DFT results

compound & space group & theory & energy of formation [eV/atom] & lab value \\
\hline
Mn3B4 & Immm, orthorhombic & RPBE & -0.40 & formation enthalpy = -236.4 kJ/mol (orthorhombic, 298 K) \\
beta-Ga2Se3 & - & revPBE & -0.56 & Ga2Se3 (cubic, F-43m): formation enthalpy = -408.8 kJ/mol (298 K) \\
Al20V2La & Fd-3m, cubic & optB88-vdW & -0.23 & - \\
MnLuO3 & P63cm, hexagonal & SCAN & -3.03 & - \\